Computed values

Q: What does r²SCAN+SOC give for W8Ge2GaSi13 (space group Cm) (middle pair)?
A: The density of states N(E) averaged over approximately EF ± 0.4 eV is 0.191 states/eV per atom.